Ru(0001) surface with a 1/4 ML p(2×2) oxygen adlayer in hcp hollow sites, surface O atom (bonded to Ru, and to C of the adsorbate; 1.0 Å above the adsorbate-free surface's top heavy atom) beside intact adsorbed 1,3-dimethylimidazol-2-ylidene, at a coverage of 0.99/nm² / r²SCAN+rVV10 (remark: a bond of the surface opens) / bond length O-Ru: 2.25 Å / bond length O-C (to the adsorbate): 1.25 Å